When a N vacancy complexed with S incorporated on the N sublattice in w-aluminium nitride (charge -1, spin 1/2, about C1 symmetry, nucleus: Al with 2 N at 1.97 to 2.00 Å, 1 S at 2.33 Å and 1 Al at 2.45 Å, 2.81 Å from the atom with the most spin) is calculated with HSE (remark: the isotropic part lacks core polarization), the isotropic ²⁷Al hyperfine coupling a is -27.4 MHz and the axial ²⁷Al hyperfine coupling b (A∥ = a + 2b) is 12.0 MHz.